formula; symmetry; case; functional; remark; result; observed
Ga2AlAs3; Imm2; (010) surface, 6.0 Å film; HSE06@PBE; -; ionization energy 5.6 eV; -
PdLi2O2; Immm, no. 71; nitrogen dopant on an oxygen site, N doping level: 10%; DFT-PBE; -; "lattice constant a 3.021 Å; lattice constant b 3.809 Å; lattice constant c 9.320 Å; mean distance from the doped site to its 6 nearest neighbours 2.059 Å; change in volume per atom 0.877 %"; -
rock salt lead selenide (1 1 0); -; 4.4 Å thick; DFT-HSE06; -; electron affinity 3.0 eV; PbSe (Fm-3m): electron affinity = 4.2 eV
SnPbI6; R3, no. 146; sheet, 2 ML; r²SCAN+rVV10; -; electron affinity 5.4 eV; -
NbPS; Immm, no. 71; neutral phosphorus self-interstitial, 30-atom supercell; AM05; -; density of states within about 0.4 eV of the Fermi level 0.445 states/eV per atom; -
GeSi2N4; R3m, no. 160; oxygen dopant on a nitrogen site (site 3 of 4), 1 out of 16; DFT-r2SCAN; -; "lattice constant a 5.567 Å; lattice constant c 14.06 Å; mean distance from the doped site to its 4 nearest neighbours 1.992 Å; change in volume per atom 2.177 %"; -
Ti2ZrN3; P-3m1, no. 164; bismuth dopant on a zirconium site, 1 out of 4; DFT-r2SCAN; -; substitution energy 8.2 eV; -
B20 PtAl; P213; (001) surface, 9.8 Å film; WC; doubtful: it includes the strain energy of another functional's geometry; surface energy 1.7 J/m2; -
WTaS4; P-6m2, no. 187; antimony dopant on a sulfur site (next to 3 W), 1 out of 16; SevenNet-0 (machine-learned potential); doubtful: it includes the strain energy of another functional's geometry; substitution energy 1.2 eV; -
Ca2Zr2SO5; Pmn21; -; DFT-PBE; -; volume 15 Å³/atom; -
Mo5W2 (0 0 1); C2/m, no. 12; 10.3 Å thick; DFT-PBEsol; -; "mean distance to the nearest neighbour 2.609 Å; distance between the film's outermost nuclei 9.210 Å; shortest distance between two atoms 2.552 Å"; -
InGaS3; R3c; (11-20) surface, 6.4 Å film; DFT-PBEsol; -; electron affinity 5.1 eV; -
HfZrN2; P4/mmm; -; PET-OMat-S (machine-learned potential); -; bulk modulus 247 GPa; -
TlBiTe2 (thallium bismuth telluride); R-3m, no. 166; (10-10) face, 7.9 Å thick; HSE03; doubtful: the step to a band edge, which was taken from another method's bands, may not hold here; electron affinity 4.3 eV; -
ordered Mg0.5Zn0.5O (11-20); R-3m, no. 166; 6.0 Å thick; rigid-ion Morse (force field); -; surface energy 2.0 J/m2; -
AlInSc3N5; Imm2, no. 44; -; revTPSS; -; mean electron effective mass 0.32 m_e; -